DFT results

Formula & Space group & Case & Functional & Remark & Result \\
\hline
triclinic Cu₂SrSiS₃Se & P1 & +1.6% (001) biaxial strain, out-of-plane dimension fixed & r²SCAN & - & average distance from each atom to its closest neighbor 2.312 angstrom; min. Se–1NN distance 2.290 angstrom; distance from selenium to the furthest atom in its first coordination sphere 2.381 angstrom \\
hexagonal SnNi & P6₃/mmc & with the lattice vectors of AuSn & r²SCAN & - & average distance from each atom to its closest neighbor 2.838 angstrom; average Ni-site bond length (8 nearest neighbors) 2.858 angstrom \\
orthorhombic Cu₂GeS₃ & Imm2 & +2.4% strain along [001], no Poisson relaxation & r²SCAN & - & average distance from each atom to its closest neighbor 2.263 angstrom; min. Cu–1NN distance 2.294 angstrom; distance from copper to the furthest atom in its first coordination sphere 2.326 angstrom \\
tetragonal WS & I4₁md & with the lattice vectors of NbS & r²SCAN & - & average distance from each atom to its closest neighbor 2.510 angstrom; average W-site bond length (6 nearest neighbors) 2.526 angstrom \\
rhombohedral Ni₂Co₂Ru & R3̄m & +1.6% (0001) biaxial strain, out-of-plane dimension fixed & r²SCAN & - & average distance from each atom to its closest neighbor 2.501 angstrom; min. Ru–1NN distance 2.576 angstrom; distance from ruthenium to the furthest atom in its first coordination sphere 2.590 angstrom \\
orthorhombic Ag₄NiRh & Pmmm & with the lattice vectors of RhPdAg₄ & PBEsol & - & average distance from each atom to its closest neighbor 2.742 angstrom; average Ni-site bond length (12 nearest neighbors) 2.786 angstrom \\
tetragonal Mg₂SeTe & P4/mmm & [100], [001] shear strain component = +3.38% & HSE06 & - & average distance from each atom to its closest neighbor 2.848 angstrom; min. Te–1NN distance 2.848 angstrom; distance from tellurium to the furthest atom in its first coordination sphere 2.859 angstrom \\
hexagonal GaSi₅ & P6̄m2 & with the lattice vectors of GaAl₅ & r²SCAN & - & average distance from each atom to its closest neighbor 2.746 angstrom; average Si-site bond length (12 nearest neighbors) 2.821 angstrom \\
cubic AlCu₂Ni & F4̄3m & with the lattice vectors of PtCu₂Al & r²SCAN & - & average distance from each atom to its closest neighbor 2.571 angstrom; average Ni-site bond length (8 nearest neighbors) 2.571 angstrom \\
orthorhombic RuMo₂Ti & Immm & with the lattice vectors of TiV₂Ru & r²SCAN & - & average distance from each atom to its closest neighbor 2.562 angstrom; average Mo-site bond length (14 nearest neighbors) 2.800 angstrom \\
orthorhombic Cr₂NbSi & Ama2 & with the lattice vectors of Ta₂NbSi & PBEsol & doubtful & average distance from each atom to its closest neighbor 2.593 angstrom; average Cr-site bond length (14 nearest neighbors) 2.944 angstrom \\
cubic RhV & Pm3̄m & with the lattice vectors of VCo & PBEsol & - & average distance from each atom to its closest neighbor 2.474 angstrom; average Rh-site bond length (8 nearest neighbors) 2.474 angstrom \\